Computed values

Task: estimate the PBE0@PBE result for a two-dimensional crystal of ZrSe₂ (zirconium diselenide) (uniaxial Δa/a0 = -2.4%, with a the shortest lattice vector).
Answer: electron affinity 4.49 eV

Q: What does RPBE give for AgCuAu2Sn2 [Cmcm]?
A: The calculated band gap is 0.00 eV.

Q: What does HSE06 give for a sheet of SnSSe (remark: doubtful)?
A: The ionization energy is 6.49 eV.

Q: What does HSE06 give for a two-dimensional crystal of ScGe₂SbS₅ (uniaxial Δa/a0 = -2%, with a the shortest lattice vector)?
A: The calculated smallest direct gap is 1.211 eV.

Q: What does r2SCAN+D4 give for GaBAsSb [#25] (uniaxial [100] strain of +3%) (remark: doubtful)?
A: The density of states within about 0.2 eV of the Fermi level is 0.035 states/eV per atom.

Q: What does PET-OMAD-S (machine-learned potential) give for PbSnSSe [#160] (remark: without LO-TO splitting)?
A: The highest zone-center phonon frequency is 278 cm-1.

Task: estimate the LDA result for the scandium indium gallium oxide Sc₂InGaO₆ [#146] (uniaxial [11̄00] strain of +1.5%).
Answer: calculated band gap 3.15 eV

Q: What does PBE+D3 give for Mg₂AsCl [#160] (+1.5% isotropic strain within the (0001) plane) (remark: doubtful: the gap is so narrow that the bands may be crossed or inverted)?
A: The calculated smallest direct gap is 0.035 eV.

Task: estimate the PBE result for SrFeNO₂ [#123].
Answer: volume 11.5 Å³/atom

Q: What does PBE give for the magnesium cadmium zinc telluride MgCdZn₂Te₄ [#156]?
A: The hole mass (harmonic mean over directions) is 0.250 m_e, the shear modulus (Hill average) is 15.73 GPa, the Young's modulus (Hill average) is 41.43 GPa, the elastic constant C11 is 59.07 GPa and the elastic constant C12 is 28.14 GPa.

Task: estimate the r2SCAN result for WSiGe [#153].
Answer: lowest optical phonon at the zone centre (negative if imaginary) 129.1 cm⁻¹

Q: What does bond-order (force field) give for Cd2ZnTe3 [Imm2] (-3% biaxial strain in the (010) plane, other dimensions held) (remark: without LO-TO splitting)?
A: The highest zone-center phonon frequency is 251 cm-1.